Compound & Symmetry & Theory & Remark & Energy of mixing from Cs2SnGeBr6 and Cs2SnGeCl6 in the P4/mmm structure [meV/atom] \\
\hline
orthorhombic SnCs$_2$GeBrCl$_5$ & Pmmm, no. 47 & WC & doubtful: it includes the strain energy of another functional's geometry & -3.469 \\